Q: What does RPBE give for Pd diffusion in bulk Cu (remark: the same calculation in r2SCAN missed its lab check)?
A: The activation energy for migration of the Pd–vacancy pair on Cu sites is 0.84 eV.